Calculated properties

We ran r²SCAN+D3(BJ) on chalcopyrite CuGaSe2 (I-42d, No. 122) and found that its calculated band gap is 0.6 eV. In experiments on CuGaSe2 (I-42d), the band gap is 1.7 eV (chalcopyrite, 298 K).
We ran PBE on Se substituting for N (SeN) in Si2N2O (Cmc21, No. 36) (1 in 12) and found that its lattice constant a is 9.208 Å, its lattice constant b is 5.537 Å, its lattice constant c is 4.950 Å, its mean distance from the doped site to its 3 nearest neighbours is 2.346 Å and its change in volume per atom is 3.409 %.
When Ag substituting for Au in eta-AuSn4 (Ccce) (25% Ag) is calculated with PBE, the lattice constant a is 6.731 Å, the lattice constant b is 11.76 Å, the lattice constant c is 6.630 Å, the mean distance from the doped site to its 8 nearest neighbours is 2.935 Å and the change in volume per atom is 0.316 %.
We ran PBE on a neutral Pt-on-Te antisite in PtSeTe (P3m1) (27-atom cell) and found that its density of states within about 0.4 eV of the Fermi level is 0.305 states/eV per atom.